Zr5SiSb3 (space group P63/mcm, #193), dilute limit of Rh doping / DFT (r2SCAN) (remark: it replaces Si) / heat of solution at saturation 0.20 eV / change of volume 1.6 Å³ per solute atom
Y2BiO2 (space group I4/mmm, #139), dilute limit of Si doping / DFT (r2SCAN) (remark: it replaces Bi) / heat of solution at saturation 1.18 eV / change of volume -4.7 Å³ per solute atom
NiPt3 (space group P4/mmm, #123), dilute limit of Mn doping / DFT (r2SCAN) (remark: it replaces Pt) / heat of solution at saturation 0.37 eV / change of volume -1.0 Å³ per solute atom / solute moment -4.1 μB
delta-AuSn, dilute limit of Ru doping / DFT (r2SCAN) (remark: it replaces Au) / heat of solution at saturation 0.21 eV / change of volume -11.3 Å³ per solute atom
Ti2GaC MAX phase, dilute limit of Al doping / DFT (r2SCAN) (remark: it replaces Ga) / heat of solution at saturation 0.04 eV / change of volume 0.0 Å³ per solute atom
NbPd2 (space group Immm, #71), dilute limit of Si doping / DFT (r2SCAN) (remark: it replaces Pd) / heat of solution at saturation 0.85 eV / change of volume -1.3 Å³ per solute atom
PrAs (praseodymium arsenide) (space group Fm-3m, #225), dilute limit of Si doping / r2SCAN+rVV10 (remark: it replaces As) / heat of solution at saturation 0.81 eV / change of volume 0.1 Å³ per solute atom
NbGe2 (space group P6222), dilute Ga solute / DFT (r2SCAN) (remark: it replaces Ge) / heat of solution at saturation -0.07 eV / change of volume 0.2 Å³ per solute atom